near-interface oxygen vacancy in a-HfO2/a-In2O3 (6.5 Å deep in the a-In2O3 layer measured from interface 2, bonded to 4 In) was studied in HISS (remark: one site in one model; a metastable level in HSE06; the glass itself may hold the carrier; not converged with the cell's size; the same calculation in HSE06 missed its lab check), where its (+1/0) charge transition level above the VBM of amorphous In2O3 equals 2.65 eV.